{"formula": "Ag", "sg": "Fm3̄m", "case": "C on an interstitial site at the 90° (edge) 1/2⟨110⟩ dislocation, b = 1/2⟨110⟩, line direction ⟨112⟩, slip plane (111), defect spacing of 9.9 Å along the line", "xc": "GGA-PBEsol", "C nearest-neighbour distance in bulk [angstrom]": 2.14, "Löwdin atomic charge on C (bulk) [e]": -1.22}
{"formula": "BN", "sg": "F4̄3m", "case": "C_B at the perfect screw dislocation, b = 1/2⟨110⟩, line direction ⟨110⟩, lowest-energy core structure found, one defect per 10.2 Å of line", "xc": "r²SCAN", "d_min(C–X) in bulk, X = any neighboring atom, charge state +1 [angstrom]": 1.51, "q_Löwdin(C), bulk, defect charge +1 [e]": 0.44}